Calculated properties

compound & space group & system & theory & remark & result \\
\hline
zinc-blende ZnSe & F-43m & N on Se's site next to interstitial H, charge 0, atom: N with 1 H at 1.03 Å and 3 Zn at 1.98 to 1.99 Å, part of the defect & HSE06 ΔSCF on r²SCAN geometries & such values missed their lab check & N 1s core-level binding energy shift relative to substitutional N on the Se site in charge state -1 1.15 eV \\
AlN(10-10) slab with each top Al terminated by a single NH2 and each top N by a single H & - & N atom (bonded to 2 C and Hf) of intact adsorbed Hf(NMe2)4, adsorbed at a surface density of 1.08 × 10¹⁴ per cm² & PBEsol ΔSCF on r²SCAN+rVV10 geometries & not checked against measurements & N 1s ΔBE (ref.: N bound to 2 C and 1 Hf in gaseous Hf[N(CH3)2]4) -1.75 eV \\
(-111)-oriented monoclinic ZrO2 after surface hydroxylation (4.5 × 10¹⁴ OH/cm² in bridging sites) & - & N atom (bonded to 2 C and Si) of intact adsorbed SiH(NMe2)3, adsorbed at a surface density of 0.75 × 10¹⁴ per cm² & HSE06 ΔSCF on r²SCAN+rVV10 geometries & not checked against measurements; a bond of the surface opens & E_B(N 1s) − E_B(N 1s, N bonded to 2 C and Si in gas-phase SiH(NMe2)3) 0.07 eV \\
pristine molybdenum (110) substrate & - & N atom (bonded to 2 C and Hf, and to Mo of the surface; one of 3 alike) of intact adsorbed Hf(NEt2)4, adsorbed at a surface density of 0.65 × 10¹⁴ per cm² & r²SCAN ΔSCF on r²SCAN+rVV10 geometries & not checked against measurements & core-level N 1s binding-energy shift (relative to N bonded to 2 C and Hf in gaseous Hf(NEt2)4, after adding the adsorbate-free surface's work function) 0.72 eV; initial-state part of the N 1s shift (relative to N bonded to 2 C and Hf in gaseous Hf(NEt2)4, after adding the adsorbate-free surface's work function) 2.79 eV; final-state (screening) part of the N 1s shift (relative to N bonded to 2 C and Hf in gaseous Hf(NEt2)4, after adding the adsorbate-free surface's work function) -2.07 eV \\